Computed values

CrB-type ScSi (Cmcm)
functional: HSE12s+SOC
theoretical band gap: 0.00 eV
experimental value: band gap 0 eV (metallic, no gap)

Ba4Pd2CuAuP4 (Imm2, #44)
functional: DFT-PBEsol
theoretical band gap: 0.00 eV

ScPtGa (P63/mmc, #194), in the TiPtGa lattice
functional: DFT-HSE06
theoretical band gap: 0.00 eV

HgCd2S3 (I-4m2, #119)
functional: DFT-PBEsol
theoretical band gap: 0.44 eV